Calculated properties

diffusion of Ti along the fcc Ir Σ5 (310)[001] symmetric tilt GB / r²SCAN (remark: this method missed its lab check) / energy of substitutional Ti relative to the lowest-energy Ti configuration there 0.00 eV / ΔE(Ti_Ir–V_Ir) vs. the lowest-energy Ti configuration there 1.38 eV / energy difference between the Ti interstitial or interstitialcy and the most stable state of Ti there 1.54 eV